Compound, Case, Theory, Remark, WF shift vs. uncoated substrate (flat-band vacuum-level step) [eV]
H-capped Si(110) (every first-layer Si bearing a single H), "ordered monolayer of the alkene C10H20 (Si-H* + R-CH=CH2 → Si-CH2CH2R*, R = octyl), 4.79 molecules per nm², 2 per cell", r2SCAN+rVV10 on rev-vdW-DF2 geometries, this kind of calculation missed its lab check; such changes were mostly too negative, -0.75